At the transition-state theory on rev-vdW-DF2//r²SCAN+rVV10 level, the reaction HfCl4 → HfCl3* + Cl* at a full inhibitor layer of pyridine (bound by pyridine → pyridine*; 2.5 per nm²), less one molecule per cell, on Ru(0001) (clean surface) (1.57 nm² surface unit cell, gas-phase pressure of 10 Pa) (remark: not checked against measurements; an unconfirmed saddle; the inhibitors move aside, over an unknown barrier; the product can fall back, so it assumes a further step that takes 1 s; with estimated vibrations) shows a log10 of net reaction events per site per second at 150 °C, disregarding competing reactions of 0.3, a log10 of net reaction events per site per second at 250 °C, disregarding competing reactions of 0.3 and a log10 of net reaction events per site per second at 350 °C, disregarding competing reactions of 0.4.